We ran HSE06 on CsAuPSeS2 (C2/m, #12) and found that its calculated least direct gap is 2.38 eV, its calculated band gap with spin-orbit coupling is 2.30 eV and its calculated least direct gap with spin-orbit coupling is 2.30 eV.
When HgOsCl6 (C2/c, #15) is calculated with HSE06, the calculated least direct gap is 1.86 eV.
When La7FeBr12 (R-3, #148) is calculated with HSE06, the calculated least direct gap is 0.62 eV.
We ran HSE06 on kyanite (Al2SiO5) (P-1, #2) and found that its calculated least direct gap is 7.82 eV and its calculated band gap with spin-orbit coupling is 7.70 eV. When it is measured, the band gap is 9.4 eV (kyanite, 300 K, normal-incidence specular reflectance).